First-principles data

When FeCo9 (P-6m2) (at 6 GPa) is calculated with WC, the total magnetic moment per atom is 1.60 Bohr magnetons per atom.

We ran PBE+U on EuSrSe2 (P4/mmm) and found that its total magnetic moment per atom is 1.75 Bohr magnetons per atom.

We ran LDA on Co3Cu3Ni2 (Pmm2) and found that its total magnetic moment per atom is 0.67 Bohr magnetons per atom.

When Sr2RuFeO6 (P4/mmm) is calculated with r2SCAN+rVV10 (remark: doubtful), the total magnetic moment per atom is 0.70 Bohr magnetons per atom.

When orthorhombic intermetallic Fe2PtPdNi4 (#47) (+2% biaxial strain in the (001) plane) is calculated with PBEsol, the total magnetic moment per atom is 1.17 Bohr magnetons per atom.

When tetragonal intermetallic SrVBi2 (#139) (-1% biaxial strain in the (001) plane) is calculated with revPBE, the total magnetic moment per atom is 0.74 Bohr magnetons per atom.

We ran rVV10 on monoclinic FeOCl (#13) (-0.5% uniaxial strain along [100]) and found that its total magnetic moment per atom is 0.00 Bohr magnetons per atom.

When ErCoAgB2 (I-4m2) is calculated with PBEsol, the total magnetic moment per atom is 0.53 Bohr magnetons per atom.